Crystal; Symmetry; System; Theory; Atomic volume [Å^3/atom]
Ti₃SrBa₂O₉; Cmmm, #65; 4 GPa; DFT (r2SCAN); 12.3